At the r2SCAN level, trigonal BiAlTeO6 [P312, No. 149] shows a peak center of the strongest Raman line of 720 cm^-1, a percentage contribution of the strongest mode to the total integrated Raman intensity of 50, an absolute Raman scattering efficiency of the strongest line of 330 ×10⁻⁹ per cm per sr, a Raman efficiency summed over all modes of 650 ×10⁻⁹ per cm per sr and a mean optical dielectric constant of 4.43. At the r2SCAN level, tetragonal AgMgVO4 [I-4, No. 82] shows a peak center of the strongest Raman line of 859 cm^-1, a percentage contribution of the strongest mode to the total integrated Raman intensity of 31, an absolute Raman scattering efficiency of the strongest line of 510 ×10⁻⁹ per cm per sr, a Raman efficiency summed over all modes of 1600 ×10⁻⁹ per cm per sr and a mean optical dielectric constant of 3.42. According to r2SCAN, orthorhombic SrSbF5 [Pbcm, No. 57] has a peak center of the strongest Raman line of 522 cm^-1, a percentage contribution of the strongest mode to the total integrated Raman intensity of 42, an absolute Raman scattering efficiency of the strongest line of 50 ×10⁻⁹ per cm per sr, a Raman efficiency summed over all modes of 120 ×10⁻⁹ per cm per sr and a mean optical dielectric constant of 2.50. According to r2SCAN+rVV10 and r2SCAN, tetragonal indium sulphide [I41md, No. 109] has a peak center of the strongest Raman line of 276 cm^-1, a percentage contribution of the strongest mode to the total integrated Raman intensity of 43, an absolute Raman scattering efficiency of the strongest line of 690 ×10⁻⁹ per cm per sr, a Raman efficiency summed over all modes of 1600 ×10⁻⁹ per cm per sr and a mean optical dielectric constant of 4.44. When In2S3 (I41/amd) is measured, the electronic permittivity is 6.5. At the r2SCAN level, Sr6Ta2O11 [P1] shows a peak center of the strongest Raman line of 796 cm^-1, a percentage contribution of the strongest mode to the total integrated Raman intensity of 11, an absolute Raman scattering efficiency of the strongest line of 28 ×10⁻⁹ per cm per sr, a Raman efficiency summed over all modes of 250 ×10⁻⁹ per cm per sr and a mean optical dielectric constant of 3.62. According to r2SCAN+rVV10 and r2SCAN, trigonal GaGeAsS [P3m1, No. 156] has a peak center of the strongest Raman line of 164 cm^-1, a percentage contribution of the strongest mode to the total integrated Raman intensity of 58, an absolute Raman scattering efficiency of the strongest line of 6700 ×10⁻⁹ per cm per sr, a Raman efficiency summed over all modes of 11000 ×10⁻⁹ per cm per sr and a mean optical dielectric constant of 8.34. At the r2SCAN level, monoclinic Zr2(AsO4)2(SO4) [Cc, No. 9] shows a peak center of the strongest Raman line of 841 cm^-1, a percentage contribution of the strongest mode to the total integrated Raman intensity of 6, an absolute Raman scattering efficiency of the strongest line of 28 ×10⁻⁹ per cm per sr, a Raman efficiency summed over all modes of 440 ×10⁻⁹ per cm per sr and a mean optical dielectric constant of 2.86. At the r2SCAN level, monoclinic Zr(PO4)F [C2/c, No. 15] shows a peak center of the strongest Raman line of 1013 cm^-1, a percentage contribution of the strongest mode to the total integrated Raman intensity of 29, an absolute Raman scattering efficiency of the strongest line of 76 ×10⁻⁹ per cm per sr, a Raman efficiency summed over all modes of 260 ×10⁻⁹ per cm per sr and a mean optical dielectric constant of 2.94.